Compound, Symmetry, Method, Result
Ga5In8Sn, "I-4, tetragonal", DFT-r2SCAN, "electrons per atom (filled shells, In 5s) 1.2; band centre from the Fermi level (filled shells, In 5s) -4.72 eV; electrons per atom (filled shells, In 5p) 1.7; band centre from the Fermi level (filled shells, In 5p) -3.96 eV; electrons per atom (filled shells, Ga 4s) 1.3; band centre from the Fermi level (filled shells, Ga 4s) -5.46 eV"
C9H10ClN3O, "P-1, triclinic", r2SCAN+rVV10, "electrons per atom (filled shells, N 2p) 3.6; band centre from the valence band top (filled shells, N 2p) -4.51 eV; electrons per atom (filled shells, Cl 3p) 5.1; band centre from the valence band top (filled shells, Cl 3p) -3.36 eV"
RbIn2CrF6, Pnnm, r2SCAN+U, field gradient Vzz (Rb) -5.98 ×10²¹ V/m²; field gradient's asymmetry (Rb) 0.14; quadrupole coupling size (Rb) 19.3 MHz; highest NQR line (Rb) 9.68 MHz; field gradient Vzz (In) -10.3 ×10²¹ V/m²; field gradient's asymmetry (In) 0.24
Fe2HfTa, "Fm-3m, cubic", DFT-r2SCAN, shear modulus 74.5 GPa; Young's modulus 197 GPa; Poisson ratio 0.32; density 13.1 g/cm³; hydrostatic bulk modulus 185 GPa; universal anisotropy index 0.44
AlNbO6V, "P42nm, tetragonal", r2SCAN+U, mean spins with what they induce (V) 1 μB
Ag2AuBr8Tl, "P-1, triclinic", r2SCAN+rVV10, nearest neighbours (Au–Br) 2.46 Å; nearest neighbours (Ag–Br) 2.61 Å; nearest neighbours (Tl–Br) 2.69 Å
OP3S4Sc8, "R-3m, rhombohedral", DFT-r2SCAN, wavelength (dip in reflectance) 610 nm; reflectance (dip in reflectance) 17 %
AgInF4, P21/c, DFT-HSE06, calculated least direct gap 2.66 eV; calculated band gap with spin-orbit coupling 2.61 eV
C5H3AgN6, "P21/c, monoclinic", r2SCAN+rVV10 shifted to the HSE06 gap, refractive index at long wavelengths 1.98; electronic permittivity 3.93; refractive index at 589 nm 2.08; birefringence at long wavelengths 0.491; birefringence at 589 nm 0.604; Abbe number 10
PtRu2Sc4Sn, "R-3m, rhombohedral", DFT-r2SCAN, bulk modulus 134 GPa
Ba4InZn3, "I4/mmm, tetragonal", DFT-r2SCAN, "electrons per atom (filled shells, Ba 5p) 6.0; band centre from the Fermi level (filled shells, Ba 5p) -14.09 eV; electrons per atom (filled shells, Zn 3d) 10; band centre from the Fermi level (filled shells, Zn 3d) -7.24 eV; electrons per atom (filled shells, In 5s) 1.7; band centre from the Fermi level (filled shells, In 5s) -4.98 eV"
CeIrSi2Tc, "I-4m2, tetragonal", DFT-r2SCAN, states at the Fermi level 0.74 per eV per atom